Simulation summary

compound; space group; theory; result
cubic PrTl; Pm-3m; DFT-r2SCAN; D(E_F) with spin-orbit interaction 0.62 per eV per atom
tetragonal Ti4CrFe3; P4/mmm; DFT-r2SCAN; "average net Bader charge per Ti atom 1.22 e; average net Bader charge per Cr atom -0.85 e; average net Bader charge per Fe atom -1.34 e"